Calculated properties

With DFT-PBEsol, we obtain for a neutral Ga vacancy (V_Ga) in intermetallic CaAg₃Ga₂ in P6/mmm (36 atoms per supercell) a D(E) averaged from about 0.4 eV below to about 0.4 eV above E_F of 0.391 states/eV per atom.
With DFT-PBEsol, we obtain for Mg substituting for Ag (Mg_Ag) in intermetallic La₄AgZn₃ in P4/mmm (1/4 substitution) a D(E) averaged from about 0.4 eV below to about 0.4 eV above E_F of 0.947 states/eV per atom.